r²SCAN run on diamond cubic silicon (Fd3̄m), Al_Si defect, charge-state-specific ground-state geometry finished: isotropic elastic dipole in charge state -1 with the Fermi level at the VBM (positive for lattice expansion) = 3.2 eV
r²SCAN run on B2 ruthenium aluminide, Fe_Ru defect (remark: not checked against measurements) finished: principal value of the isotropic elastic dipole tensor, P (positive = expansive) = 0.6 eV